Calculated properties

Calculations on a Co interstitial defect (Co$_{\mathrm{i}}$) in amorphous Zr$_{33.33}$O$_{66.67}$ with HSE06 (remark: this method missed its lab check; a learned potential made the glass; often inside a band) yield a standard deviation over sites of the vertical level above valence band (charge +2 to +3) of 0.35 eV.